DFT results

compound; symmetry; functional; logarithmic derivative of the magnetic moment with respect to volume; hydrostatic bulk modulus [GPa]
ScCo₄Sn₄Ge₂; I4̄2m; r2SCAN; 3.91; 125